evGW0@r2SCAN run on silver diphosphide (AgP2) [P2_1/c], (100) plane strained biaxially by +1% finished: calculated band gap = 1.18 eV
PBEsol run on Zn2SnCdTe4 [I-4], uniaxial [001] strain of -1.5% finished: calculated band gap = 0.27 eV
evGW@r2SCAN run on ZrIn2ZnN4 [I-4], using the ZnSc2ZrN4 cell parameters finished: calculated band gap = 2.69 eV
HISS run on Zn3PbSe3Te [P3m1], using the CdZn3Se3Te cell parameters finished: calculated band gap = 1.48 eV